First-principles data

Crystal & Case & Method & Remark & Result \\
\hline
glassy GeO₂ & one triplet O2 molecule, at one cell's bottleneck, in a ring of 7 Ge and 7 O atoms, centred 2.33 Å from the nearest atom of the undisturbed glass, closest contact O to O 2.65 Å & rev-vdW-DF2 on r2SCAN+rVV10 geometries & not checked against measurements; a learned potential made the glass; the search can miss sites where the gas takes an electron or reacts & activation energy for permeation, from the gas phase to the top of the easiest path through the glass 0.37 eV; percolation barrier for diffusion through the glass, measured from the deepest site 0.59 eV \\
surface-hydroxylated m-HfO₂(1̄11) (2.3 OH_t and 2.3 OH_br per nm²) & O atom (in C6H15O3Ti; bonded to C and Ti) of the adsorbed product of the step O-Ti(OiPr)3* + H2O → O-Ti(OH)(OiPr)2* + iPrOH (earlier: Ti(OiPr)4 binds at O-H and loses OiPr as iPrOH), coverage 0.76 per nm² & PBEsol ΔSCF on r2SCAN+rVV10 geometries & not checked against measurements; the product may have lower forms & ΔBE of O 1s with respect to O bonded to C and Ti in isolated gas-phase titanium tetraisopropoxide 0.00 eV \\